Computed values

formula	space group	system	theory	remark	result
Pca21-phase ZrO2 doped with 6.25% Al and 3.12% Ce (cation-site basis) and containing 1.56% compensating O vacancies (O-site basis)	-	0 GPa, Zr29Al2CeO63 quasirandom supercell, single configuration	DFT-HSE06	not checked against measurements	B_VRH 195 GPa; shear modulus (Voigt–Reuss–Hill average) 90 GPa
interstitial H in amorphous In-Ga-Zn oxide (In:Ga:Zn = 1:2:1)	-	171-atom sample no. 5	HSE06 + transition-state theory with r2SCAN prefactors	a learned potential made the glass; the activation energy is too high, to judge by measurements; the highest saddle's energy is only estimated	activation energy for defect diffusion (charge +1, 100–400 °C) 1.10 eV; log10 of the Arrhenius prefactor of the diffusivity in cm²/s for charge +1 between 100 and 400 °C -1.7
amorphous In-Ga-Zn oxide (In:Ga:Zn = 5:1:6)	-	Zn atom (bonded to 5 O; 3.71 Å from the defect) at an O vacancy holding one H (charge -1; as H on metal; the missing O was bonded to 1 In, 1 Ga and 1 Zn; nearest metals In at 1.7 Å, In at 2.0 Å, In at 2.3 Å, Zn at 2.3 Å and Zn at 3.7 Å)	HSE06 on r2SCAN geometries	such values missed their lab check; a learned potential made the glass; the structure isn't a minimum in HSE06; metals trap two of the electrons, and in HSE06 such forms are almost never as stable as charge +1	⁶⁷Zn quadrupolar coupling constant C_Q -13.8 MHz
gaseous SiMeCl2	-	name: dichloro(methyl)silicon	binary-encounter-Bethe (BEB) theory on Hartree-Fock orbitals with an ωB97M-V threshold	not checked against measurements	total electron impact ionisation cross-section at 10 eV 0.226 Å²; total electron impact ionisation cross-section at 12 eV 0.481 Å²; total electron impact ionisation cross-section at 15 eV 1.56 Å²; total electron impact ionisation cross-section at 20 eV 4.45 Å²; total electron impact ionisation cross-section at 30 eV 8.40 Å²; total electron impact ionisation cross-section at 50 eV 11.5 Å²
CH3C(C)C(CH2)CH3* → CH3C(C)C(CH)CH3* + H* on Ru(0001)	-	-	harmonic transition-state theory on r2SCAN+rVV10//rev-vdW-DF2	the same calculation in rev-vdW-DF2 missed its lab check on barriers	log₁₀ of the forward rate constant k_f (s⁻¹) at 200 °C 12.5; log₁₀ of the forward rate constant k_f (s⁻¹) at 300 °C 12.6; log₁₀ of the forward rate constant k_f (s⁻¹) at 400 °C 12.7; log10 of the reverse rate constant in s⁻¹ at 300 °C, per site at unit coverages 5.9
surface step CH3OH* + O* → CH3O* + OH* on the (110) face of tungsten	-	-	r2SCAN+rVV10//rev-vdW-DF2	the same calculation in rev-vdW-DF2 missed its lab check; a lower minimum lies just before the saddle	E_a relative to separately adsorbed reactants 0.29 eV
Sc-doped, O-deficient tetragonal ZrO2 (P42/nmc) with Sc on 6.25% of cation sites and compensating vacancies on 1.56% of O sites	-	Zr30Sc2O63 SQS supercell, one configuration, matched to the polar phase's (111) plane at -3% biaxial strain, own lowest-energy orientation	r2SCAN+rVV10	this method missed its lab check; the tetragonal cell is distorted, and is tetragonal only on average	one third of the trace of the static dielectric tensor at fixed strain 28.1; static relative permittivity perpendicular to the film plane, strain held fixed, 4-fold axis inclined about 55° to the normal 30.3; lowest principal low-frequency permittivity at constant strain, electronic plus ionic 18.0; intermediate principal static κ at fixed strain 28.8; highest principal static k value at fixed strain 37.5
W2N	I41/amd	randomly placed C atoms on N sites, 3.1 per 100 lattice sites, or 9% of the N sites	DFT-PBEsol	-	typical spacing from one carbon atom to the closest other carbon atom 4.82 Å; typical nearest-neighbor distance from C to N 2.89 Å; typical nearest-neighbor distance from C to W 2.09 Å; typical spacing from one nitrogen atom to the closest other nitrogen atom 2.86 Å; typical nearest-neighbor distance from N to W 2.10 Å; typical spacing from one tungsten atom to the closest other tungsten atom 2.73 Å